Simulation summary

formula & symmetry & functional & maximum principal value of the titanium Born effective charge tensor [e] \\
\hline
Ti$_6$O$_{11}$ & #1 & derived from Berry phases for the Born charges (r²SCAN+U) & 8.97 \\